First-principles data

Task: estimate the Boltzmann equation in PET-MAD, on a structure that the potential relaxed and DFT didn't result for monoclinic Au<sub>3</sub>GaO<sub>6</sub> (C2/m, monoclinic) (temperature: 300).
Answer: share of the lattice thermal conductivity that is tunnelling between modes at 300 K by the Boltzmann equation in a learned potential 1.56 %, share of the heat-carrying phonons' scattering that is by four-phonon collisions at 300 K by the Boltzmann equation in a learned potential 7.1 %, free path beyond which half of the heat is carried at 300 K by the Boltzmann equation in a learned potential 47.2 nm, lattice thermal conductivity along a at 300 K by the Boltzmann equation in a learned potential 15.24 W/(m K), lattice thermal conductivity along b at 300 K by the Boltzmann equation in a learned potential 16.75 W/(m K) and lattice thermal conductivity along c at 300 K by the Boltzmann equation in a learned potential 12.14 W/(m K)

Q: What does Boltzmann equation in PET-MAD, on a structure that the potential relaxed and DFT didn't give for trigonal KNaTaNbO<sub>4</sub> (P3m1, trigonal) (temperature: 300)?
A: The share of the lattice thermal conductivity that is tunnelling between modes at 300 K by the Boltzmann equation in a learned potential is 0.52 %, the share of the heat-carrying phonons' scattering that is by four-phonon collisions at 300 K by the Boltzmann equation in a learned potential is 10.1 %, the free path beyond which half of the heat is carried at 300 K by the Boltzmann equation in a learned potential is 42.5 nm, the lattice thermal conductivity along a at 300 K by the Boltzmann equation in a learned potential is 33.40 W/(m K), the lattice thermal conductivity along b at 300 K by the Boltzmann equation in a learned potential is 33.40 W/(m K) and the lattice thermal conductivity along c at 300 K by the Boltzmann equation in a learned potential is 4.41 W/(m K).

Q: What does Boltzmann equation in PET-MAD, on a structure that the potential relaxed and DFT didn't give for monoclinic LaRh<sub>3</sub>O<sub>6</sub> (C2/m, monoclinic) (temperature: 300)?
A: The share of the lattice thermal conductivity that is tunnelling between modes at 300 K by the Boltzmann equation in a learned potential is 1.72 %, the share of the heat-carrying phonons' scattering that is by four-phonon collisions at 300 K by the Boltzmann equation in a learned potential is 4.5 %, the free path beyond which half of the heat is carried at 300 K by the Boltzmann equation in a learned potential is 27.4 nm, the lattice thermal conductivity along a at 300 K by the Boltzmann equation in a learned potential is 29.86 W/(m K), the lattice thermal conductivity along b at 300 K by the Boltzmann equation in a learned potential is 22.07 W/(m K) and the lattice thermal conductivity along c at 300 K by the Boltzmann equation in a learned potential is 8.25 W/(m K).

Q: What does Boltzmann equation in PET-MAD, on a structure that the potential relaxed and DFT didn't give for RbZnF3 (Pm-3m) (temperature: 300)?
A: The share of the lattice thermal conductivity that is tunnelling between modes at 300 K by the Boltzmann equation in a learned potential is 9.00 %, the share of the heat-carrying phonons' scattering that is by four-phonon collisions at 300 K by the Boltzmann equation in a learned potential is 11.0 %, the free path beyond which half of the heat is carried at 300 K by the Boltzmann equation in a learned potential is 5.3 nm, the lattice thermal conductivity along a at 300 K by the Boltzmann equation in a learned potential is 3.68 W/(m K), the lattice thermal conductivity along b at 300 K by the Boltzmann equation in a learned potential is 3.68 W/(m K) and the lattice thermal conductivity along c at 300 K by the Boltzmann equation in a learned potential is 3.68 W/(m K).

Q: What does Boltzmann equation in PET-MAD, on a structure that the potential relaxed and DFT didn't give for MgZr2Ge2B2O12 (C2) (temperature: 300)?
A: The share of the lattice thermal conductivity that is tunnelling between modes at 300 K by the Boltzmann equation in a learned potential is 6.52 %, the share of the heat-carrying phonons' scattering that is by four-phonon collisions at 300 K by the Boltzmann equation in a learned potential is 2.7 %, the free path beyond which half of the heat is carried at 300 K by the Boltzmann equation in a learned potential is 32.4 nm, the lattice thermal conductivity along a at 300 K by the Boltzmann equation in a learned potential is 6.88 W/(m K), the lattice thermal conductivity along b at 300 K by the Boltzmann equation in a learned potential is 6.15 W/(m K) and the lattice thermal conductivity along c at 300 K by the Boltzmann equation in a learned potential is 6.63 W/(m K).

Q: What does Boltzmann equation in PET-MAD, on a structure that the potential relaxed and DFT didn't give for BaSr3Ga3Al3O12Te (R3) (temperature: 300)?
A: The share of the lattice thermal conductivity that is tunnelling between modes at 300 K by the Boltzmann equation in a learned potential is 51.59 %, the share of the heat-carrying phonons' scattering that is by four-phonon collisions at 300 K by the Boltzmann equation in a learned potential is 13.0 %, the free path beyond which half of the heat is carried at 300 K by the Boltzmann equation in a learned potential is 1.1 nm, the lattice thermal conductivity along a at 300 K by the Boltzmann equation in a learned potential is 0.68 W/(m K), the lattice thermal conductivity along b at 300 K by the Boltzmann equation in a learned potential is 0.68 W/(m K) and the lattice thermal conductivity along c at 300 K by the Boltzmann equation in a learned potential is 1.06 W/(m K).

Q: What does Boltzmann equation in PET-MAD, on a structure that the potential relaxed and DFT didn't give for trigonal BaSb<sub>2</sub>O<sub>6</sub> (P-31m, trigonal) (temperature: 300)?
A: The share of the lattice thermal conductivity that is tunnelling between modes at 300 K by the Boltzmann equation in a learned potential is 2.73 %, the share of the heat-carrying phonons' scattering that is by four-phonon collisions at 300 K by the Boltzmann equation in a learned potential is 5.8 %, the free path beyond which half of the heat is carried at 300 K by the Boltzmann equation in a learned potential is 22.8 nm, the lattice thermal conductivity along a at 300 K by the Boltzmann equation in a learned potential is 9.71 W/(m K), the lattice thermal conductivity along b at 300 K by the Boltzmann equation in a learned potential is 9.71 W/(m K) and the lattice thermal conductivity along c at 300 K by the Boltzmann equation in a learned potential is 4.02 W/(m K).

Q: What does Boltzmann equation in PET-MAD, on a structure that the potential relaxed and DFT didn't give for tetragonal TlCuCd<sub>2</sub>As<sub>2</sub>Se<sub>6</sub> (I-42m, tetragonal) (temperature: 300)?
A: The share of the lattice thermal conductivity that is tunnelling between modes at 300 K by the Boltzmann equation in a learned potential is 44.21 %, the share of the heat-carrying phonons' scattering that is by four-phonon collisions at 300 K by the Boltzmann equation in a learned potential is 19.1 %, the free path beyond which half of the heat is carried at 300 K by the Boltzmann equation in a learned potential is 3.4 nm, the lattice thermal conductivity along a at 300 K by the Boltzmann equation in a learned potential is 0.32 W/(m K), the lattice thermal conductivity along b at 300 K by the Boltzmann equation in a learned potential is 0.32 W/(m K) and the lattice thermal conductivity along c at 300 K by the Boltzmann equation in a learned potential is 0.32 W/(m K).